Relaxed structures from a DFT study of V on W's site at the ⟨100⟩ edge dislocation in W (Im-3m)

They can include metastable forms and reference structures, such as a clean host or a free molecule. Learned potentials proposed many of the starting structures, and made any amorphous part.

The defect in the dipole's cell (VW587), relaxed in PBEsol with the first 380 atoms held:
588
Lattice="33.445 0 0 0.0809 31.2054 2.2307 0 0 8.9226" pbc="T T T"
W 2.45 0.112 2.232
W 15.821 0.064 2.232
W 5.795 0.27 2.232
W 12.425 0.322 2.232
W 9.115 0.389 2.233
W 24.232 1.835 2.231
W 20.968 1.888 2.232
W 27.504 1.912 2.231
W 30.802 2.045 2.232
W 17.658 2.068 2.232
W 0.664 2.185 2.232
W 3.999 2.333 2.232
W 14.274 2.309 2.232
W 7.396 2.539 2.232
W 10.779 2.627 2.232
W 22.636 4.068 2.231
W 25.859 4.076 2.231
W 19.402 4.161 2.232
W 29.096 4.163 2.231
W 16.137 4.323 2.232
W 32.348 4.284 2.231
W 2.171 4.414 2.232
W 12.809 4.541 2.233
W 5.481 4.56 2.232
W 8.957 4.834 2.232
W 21.084 6.326 2.231
W 24.266 6.288 2.231
W 27.449 6.329 2.231
W 17.896 6.437 2.232
W 30.641 6.422 2.231
W 0.392 6.541 2.232
W 14.69 6.59 2.232
W 3.595 6.667 2.232
W 11.393 6.681 2.233
W 6.807 6.814 2.232
W 22.718 8.534 2.231
W 25.854 8.534 2.232
W 19.59 8.608 2.232
W 28.993 8.598 2.231
W 16.487 8.743 2.232
W 32.126 8.707 2.232
W 1.792 8.837 2.232
W 13.454 8.913 2.232
W 4.85 8.987 2.232
W 7.802 9.185 2.233
W 10.563 9.183 2.232
W 21.205 10.814 2.231
W 24.3 10.77 2.231
W 27.401 10.803 2.231
W 18.135 10.932 2.232
W 30.495 10.9 2.231
W 0.12 11.032 2.232
W 15.109 11.109 2.232
W 3.159 11.185 2.232
W 12.132 11.34 2.232
W 6.156 11.366 2.233
W 9.147 11.52 2.232
W 31.969 13.237 2.232
W 16.683 13.304 2.232
W 1.557 13.392 2.232
W 13.679 13.516 2.232
W 4.576 13.559 2.232
W 7.603 13.698 2.233
W 10.657 13.694 2.232
W 33.437 15.603 2.232
W 3.022 15.76 2.233
W 6.063 15.893 2.233
W 9.124 15.944 2.233
W 12.184 15.875 2.233
W 1.46 17.969 2.232
W 4.512 18.101 2.233
W 13.72 18.072 2.232
W 7.584 18.179 2.233
W 10.661 18.172 2.233
W 2.935 20.306 2.233
W 6.028 20.403 2.233
W 9.13 20.437 2.233
W 12.224 20.392 2.233
W 4.436 22.608 2.233
W 7.576 22.673 2.232
W 10.712 22.672 2.233
W 2.789 24.784 2.233
W 5.981 24.877 2.233
W 9.164 24.918 2.233
W 12.345 24.88 2.233
W 1.082 26.922 2.233
W 4.334 27.044 2.233
W 14.027 27.045 2.232
W 7.571 27.131 2.233
W 10.794 27.138 2.233
W 32.765 29.021 2.232
W 15.771 29.138 2.232
W 2.628 29.161 2.232
W 5.926 29.295 2.233
W 12.462 29.318 2.232
W 9.198 29.371 2.233
W 17.608 31.142 2.232
W 30.98 31.095 2.232
W 0.782 0.036 4.463
W 4.119 0.189 4.463
W 14.101 0.205 4.463
W 7.46 0.346 4.463
W 10.766 0.388 4.463
W 22.601 1.844 4.462
W 25.863 1.861 4.462
W 19.317 1.969 4.462
W 29.15 1.976 4.462
W 32.454 2.115 4.462
W 15.971 2.182 4.463
W 2.324 2.257 4.463
W 5.684 2.424 4.463
W 12.457 2.529 4.462
W 9.075 2.605 4.463
W 21.022 4.102 4.462
W 24.245 4.059 4.462
W 27.475 4.113 4.462
W 17.77 4.238 4.462
W 30.719 4.221 4.462
W 0.532 4.348 4.462
W 14.488 4.428 4.463
W 3.808 4.481 4.462
W 7.179 4.674 4.463
W 10.594 4.912 4.462
W 22.674 6.297 4.462
W 25.855 6.3 4.462
W 19.489 6.374 4.462
W 29.042 6.37 4.462
W 16.29 6.512 4.463
W 32.237 6.48 4.462
W 1.988 6.603 4.462
W 5.187 6.731 4.463
W 13.061 6.655 4.463
W 8.479 6.904 4.462
W 24.284 8.525 4.462
W 21.151 8.563 4.462
W 27.423 8.559 4.462
W 30.56 8.65 4.462
W 18.032 8.67 4.462
W 0.24 8.77 4.463
W 14.951 8.826 4.463
W 3.329 8.908 4.463
W 11.968 9.009 4.462
W 6.335 9.067 4.464
W 9.197 9.36 4.463
W 22.75 10.782 4.462
W 25.85 10.777 4.462
W 28.95 10.845 4.462
W 19.666 10.865 4.462
W 16.614 11.014 4.463
W 32.033 10.962 4.462
W 1.644 11.107 4.463
W 13.614 11.212 4.463
W 4.661 11.273 4.463
W 7.637 11.475 4.463
W 10.658 11.481 4.463
W 0.043 13.313 4.463
W 15.179 13.408 4.463
W 3.068 13.475 4.463
W 6.085 13.639 4.463
W 12.176 13.619 4.463
W 9.13 13.722 4.463
W 1.507 15.683 4.463
W 4.54 15.831 4.463
W 13.7 15.797 4.463
W 7.59 15.933 4.464
W 10.656 15.926 4.463
W 2.984 18.04 4.463
W 12.194 18.133 4.463
W 6.046 18.15 4.464
W 9.123 18.187 4.464
W 4.48 20.361 4.463
W 7.579 20.429 4.463
W 10.68 20.424 4.464
W 2.869 22.557 4.463
W 6.007 22.647 4.463
W 12.279 22.643 4.463
W 9.146 22.681 4.463
W 4.387 24.836 4.464
W 7.574 24.906 4.463
W 10.756 24.91 4.463
W 2.711 26.986 4.463
W 5.955 27.093 4.463
W 9.185 27.148 4.463
W 12.408 27.104 4.463
W 0.975 29.091 4.463
W 4.28 29.231 4.463
W 14.113 29.237 4.463
W 7.566 29.345 4.463
W 10.829 29.363 4.463
W 32.647 31.17 4.463
W 2.45 0.112 6.693
W 15.821 0.064 6.694
W 5.795 0.27 6.694
W 12.425 0.322 6.694
W 9.115 0.389 6.694
W 24.232 1.835 6.693
W 20.968 1.888 6.693
W 27.504 1.912 6.693
W 30.802 2.045 6.693
W 17.658 2.068 6.693
W 0.664 2.185 6.693
W 3.999 2.333 6.693
W 14.274 2.309 6.694
W 7.396 2.539 6.694
W 10.779 2.627 6.694
W 22.636 4.068 6.693
W 25.859 4.076 6.693
W 19.402 4.161 6.693
W 29.096 4.163 6.693
W 16.137 4.323 6.693
W 32.348 4.284 6.693
W 2.171 4.414 6.693
W 12.809 4.541 6.694
W 5.481 4.56 6.694
W 8.957 4.834 6.694
W 21.084 6.326 6.693
W 24.266 6.288 6.693
W 27.449 6.329 6.693
W 17.896 6.437 6.693
W 30.641 6.422 6.693
W 0.392 6.541 6.693
W 14.69 6.59 6.693
W 3.595 6.667 6.693
W 11.393 6.681 6.694
W 6.807 6.814 6.693
W 22.718 8.534 6.693
W 25.854 8.534 6.693
W 19.59 8.608 6.693
W 28.993 8.598 6.693
W 16.487 8.743 6.693
W 32.126 8.707 6.693
W 1.792 8.837 6.693
W 13.454 8.913 6.693
W 4.85 8.987 6.694
W 7.802 9.185 6.694
W 10.563 9.183 6.694
W 21.205 10.814 6.693
W 24.3 10.77 6.692
W 27.401 10.803 6.693
W 18.135 10.932 6.693
W 30.495 10.9 6.693
W 0.12 11.032 6.693
W 15.109 11.109 6.693
W 3.159 11.185 6.693
W 12.132 11.34 6.693
W 6.156 11.366 6.694
W 9.147 11.52 6.694
W 31.969 13.237 6.693
W 16.683 13.304 6.693
W 1.557 13.392 6.693
W 13.679 13.516 6.694
W 4.576 13.559 6.694
W 7.603 13.698 6.694
W 10.657 13.694 6.694
W 33.437 15.603 6.694
W 3.022 15.76 6.694
W 6.063 15.893 6.694
W 9.124 15.944 6.694
W 12.184 15.875 6.694
W 1.46 17.969 6.694
W 4.512 18.101 6.694
W 13.72 18.072 6.694
W 7.584 18.179 6.694
W 10.661 18.172 6.694
W 2.935 20.306 6.694
W 6.028 20.403 6.694
W 9.13 20.437 6.694
W 12.224 20.392 6.694
W 4.436 22.608 6.694
W 7.576 22.673 6.694
W 10.712 22.672 6.694
W 2.789 24.784 6.694
W 5.981 24.877 6.694
W 9.164 24.918 6.694
W 12.345 24.88 6.694
W 1.082 26.922 6.694
W 4.334 27.044 6.694
W 14.027 27.045 6.694
W 7.571 27.131 6.694
W 10.794 27.138 6.694
W 32.765 29.021 6.693
W 15.771 29.138 6.694
W 2.628 29.161 6.694
W 5.926 29.295 6.694
W 12.462 29.318 6.694
W 9.198 29.371 6.694
W 17.608 31.142 6.693
W 30.98 31.095 6.693
W 0.782 0.036 8.924
W 4.119 0.189 8.924
W 14.101 0.205 8.925
W 7.46 0.346 8.925
W 10.766 0.388 8.925
W 22.601 1.844 8.924
W 25.863 1.861 8.924
W 19.317 1.969 8.924
W 29.15 1.976 8.924
W 32.454 2.115 8.924
W 15.971 2.182 8.924
W 2.324 2.257 8.924
W 5.684 2.424 8.925
W 12.457 2.529 8.924
W 9.075 2.605 8.925
W 21.022 4.102 8.924
W 24.245 4.059 8.924
W 27.475 4.113 8.924
W 17.77 4.238 8.924
W 30.719 4.221 8.924
W 0.532 4.348 8.924
W 14.488 4.428 8.925
W 3.808 4.481 8.924
W 7.179 4.674 8.924
W 10.594 4.912 8.924
W 22.674 6.297 8.924
W 25.855 6.3 8.924
W 19.489 6.374 8.924
W 29.042 6.37 8.923
W 16.29 6.512 8.924
W 32.237 6.48 8.924
W 1.988 6.603 8.924
W 5.187 6.731 8.925
W 13.061 6.655 8.925
W 8.479 6.904 8.924
W 24.284 8.525 8.924
W 21.151 8.563 8.924
W 27.423 8.559 8.924
W 30.56 8.65 8.924
W 18.032 8.67 8.924
W 0.24 8.77 8.924
W 14.951 8.826 8.924
W 3.329 8.908 8.924
W 11.968 9.009 8.924
W 6.335 9.067 8.925
W 9.196 9.36 8.925
W 22.75 10.782 8.924
W 25.85 10.777 8.924
W 28.95 10.845 8.924
W 19.666 10.865 8.924
W 16.614 11.014 8.925
W 32.033 10.962 8.924
W 1.644 11.107 8.925
W 13.614 11.212 8.924
W 4.661 11.273 8.925
W 7.637 11.475 8.925
W 10.658 11.481 8.925
W 0.043 13.313 8.925
W 15.179 13.408 8.924
W 3.068 13.475 8.924
W 6.085 13.639 8.925
W 12.176 13.619 8.925
W 9.13 13.722 8.925
W 1.507 15.683 8.924
W 4.54 15.831 8.924
W 13.7 15.797 8.924
W 7.59 15.933 8.924
W 10.656 15.926 8.924
W 2.984 18.04 8.924
W 12.194 18.133 8.924
W 6.046 18.15 8.924
W 9.123 18.187 8.924
W 4.48 20.361 8.924
W 7.579 20.429 8.924
W 10.68 20.424 8.924
W 2.869 22.557 8.924
W 6.007 22.647 8.924
W 12.279 22.643 8.924
W 9.146 22.681 8.924
W 4.387 24.836 8.924
W 7.574 24.906 8.924
W 10.756 24.91 8.924
W 2.711 26.986 8.924
W 5.955 27.093 8.924
W 9.185 27.148 8.924
W 12.408 27.104 8.924
W 0.975 29.091 8.924
W 4.28 29.231 8.924
W 14.113 29.237 8.924
W 7.566 29.345 8.924
W 10.829 29.363 8.924
W 32.647 31.17 8.924
W 22.768 13.036 2.231
W 25.845 13.028 2.231
W 19.71 13.137 2.231
W 28.918 13.105 2.231
W 21.247 15.337 2.231
W 24.305 15.263 2.231
W 27.367 15.314 2.231
W 30.407 15.447 2.231
W 18.222 15.51 2.231
W 15.211 15.704 2.232
W 22.774 17.52 2.231
W 25.827 17.508 2.231
W 28.852 17.647 2.231
W 19.758 17.702 2.23
W 31.872 17.815 2.231
W 16.752 17.907 2.232
W 24.286 19.688 2.227
W 27.274 19.838 2.231
W 21.312 19.886 2.23
W 30.269 20.022 2.232
W 18.331 20.105 2.232
W 33.308 20.175 2.232
W 15.299 20.276 2.232
W 22.908 22.048 2.192
W 25.618 22.005 2.203
W 28.57 22.218 2.23
W 20 22.301 2.23
W 31.633 22.37 2.231
W 1.302 22.5 2.232
W 16.953 22.465 2.231
W 13.842 22.598 2.232
W 26.604 24.379 2.227
W 22.04 24.534 2.225
W 29.825 24.539 2.232
W 18.745 24.617 2.232
W 33.034 24.666 2.232
W 15.535 24.768 2.232
W 24.467 26.36 2.229
W 27.933 26.637 2.228
W 20.617 26.671 2.231
W 31.252 26.791 2.232
W 17.293 26.883 2.232
W 22.65 28.579 2.231
W 26.028 28.659 2.229
W 19.154 28.899 2.231
W 29.422 28.869 2.231
W 24.314 30.816 2.231
W 21.004 30.886 2.231
W 27.632 30.934 2.231
W 24.306 13.019 4.462
W 21.235 13.075 4.462
W 27.383 13.057 4.462
W 18.193 13.214 4.462
W 30.446 13.166 4.462
W 22.773 15.282 4.462
W 25.839 15.272 4.462
W 19.731 15.415 4.462
W 28.89 15.374 4.462
W 31.923 15.524 4.463
W 16.717 15.607 4.462
W 24.3 17.482 4.462
W 21.257 17.596 4.462
W 27.344 17.566 4.462
W 30.361 17.733 4.462
W 18.257 17.807 4.462
W 33.386 17.895 4.462
W 15.241 17.998 4.463
W 22.777 19.73 4.462
W 25.795 19.724 4.462
W 28.767 19.936 4.462
W 19.828 20.006 4.462
W 31.784 20.101 4.462
W 1.395 20.245 4.463
W 16.823 20.196 4.462
W 13.766 20.342 4.463
W 24.24 21.833 4.462
W 27.083 22.138 4.461
W 21.493 22.211 4.463
W 30.093 22.299 4.462
W 18.495 22.384 4.462
W 33.186 22.438 4.463
W 15.405 22.537 4.463
W 24.941 24.29 4.463
W 28.23 24.471 4.462
W 20.375 24.554 4.462
W 31.434 24.603 4.463
W 1.191 24.727 4.463
W 17.143 24.694 4.462
W 13.942 24.832 4.462
W 22.831 26.297 4.463
W 26.24 26.525 4.462
W 29.611 26.723 4.462
W 18.942 26.779 4.462
W 32.894 26.858 4.463
W 15.66 26.968 4.463
W 24.353 28.597 4.462
W 20.971 28.68 4.463
W 27.74 28.777 4.462
W 31.1 28.948 4.462
W 17.458 29.025 4.462
W 22.663 30.818 4.462
W 25.968 30.858 4.462
W 19.328 31.002 4.462
W 29.308 31.015 4.462
W 22.768 13.035 6.693
W 25.845 13.028 6.693
W 19.71 13.137 6.693
W 28.918 13.105 6.693
W 21.247 15.337 6.693
W 24.305 15.263 6.693
W 27.367 15.314 6.693
W 30.407 15.447 6.693
W 18.222 15.51 6.694
W 15.211 15.704 6.693
W 22.774 17.52 6.693
W 25.827 17.508 6.692
W 28.852 17.648 6.693
W 19.758 17.702 6.694
W 31.871 17.815 6.693
W 16.752 17.907 6.693
W 24.286 19.688 6.697
W 27.274 19.838 6.693
W 21.312 19.886 6.695
W 30.269 20.022 6.693
W 18.331 20.105 6.693
W 33.309 20.175 6.693
W 15.299 20.276 6.693
W 22.908 22.047 6.732
W 25.618 22.005 6.72
W 28.571 22.218 6.695
W 20 22.301 6.695
W 31.633 22.37 6.694
W 1.302 22.5 6.693
W 16.953 22.465 6.693
W 13.842 22.598 6.693
W 26.604 24.379 6.697
W 22.039 24.534 6.697
W 29.825 24.539 6.693
W 18.745 24.617 6.692
W 33.034 24.666 6.693
W 15.535 24.768 6.693
W 24.467 26.36 6.695
W 27.933 26.637 6.696
W 20.617 26.671 6.692
W 31.252 26.791 6.694
W 17.293 26.883 6.693
W 22.65 28.579 6.694
W 26.028 28.659 6.695
W 19.154 28.899 6.693
W 29.422 28.869 6.694
W 24.314 30.816 6.693
W 21.004 30.886 6.693
W 27.632 30.934 6.693
W 24.306 13.02 8.923
W 21.235 13.076 8.923
W 27.383 13.057 8.923
W 18.193 13.215 8.924
W 30.446 13.167 8.924
W 22.773 15.284 8.923
W 25.839 15.274 8.923
W 19.732 15.418 8.923
W 28.889 15.375 8.923
W 31.923 15.524 8.924
W 16.717 15.607 8.924
W 24.3 17.488 8.923
W 21.263 17.606 8.923
W 27.34 17.573 8.923
W 30.36 17.733 8.924
W 18.257 17.807 8.923
W 33.386 17.895 8.924
W 15.241 17.998 8.924
W 25.785 19.741 8.923
W 22.791 19.762 8.923
W 28.768 19.935 8.923
W 19.829 20.009 8.924
W 31.784 20.101 8.924
W 1.396 20.245 8.924
W 16.823 20.196 8.923
W 13.766 20.342 8.924
V 24.252 21.772 8.923
W 27.072 22.135 8.923
W 21.509 22.227 8.924
W 30.095 22.298 8.924
W 18.496 22.385 8.924
W 33.187 22.438 8.924
W 15.404 22.537 8.924
W 24.903 24.191 8.924
W 28.23 24.468 8.923
W 20.367 24.558 8.923
W 31.434 24.603 8.924
W 1.191 24.727 8.924
W 17.142 24.695 8.924
W 13.941 24.832 8.924
W 22.826 26.292 8.924
W 26.197 26.49 8.923
W 29.608 26.721 8.924
W 18.939 26.78 8.923
W 32.893 26.858 8.924
W 15.66 26.968 8.924
W 24.351 28.595 8.923
W 20.972 28.68 8.924
W 27.729 28.768 8.923
W 31.1 28.948 8.924
W 17.457 29.026 8.924
W 22.663 30.818 8.923
W 25.967 30.857 8.924
W 19.328 31.002 8.924
W 29.305 31.013 8.924
